baddeleyite-type hafnium oxide, In-In pair (InHf–InHf), charge -1, spin 1/2, about C1 symmetry, nucleus: Hf with 7 O at 2.01 to 2.26 Å, 3.65 Å from the atom with the most spin by PBEsol on HSE06 geometries (remark: this charge is never the stable one) → Voronoi spin population of the atom -0.002 electrons